Simulation summary

HfScIr2 [Fm-3m, No. 225] was studied in r²SCAN, where its density of states within about 0.2 eV of the Fermi level equals 0.763 states/eV per atom and its mean Fermi velocity equals 5.079 10⁵ m/s.

Within GGA-PBEsol, Pt4Cu3 [R3, No. 146] is found to have a density of states within about 0.2 eV of the Fermi level of 0.805 states/eV per atom.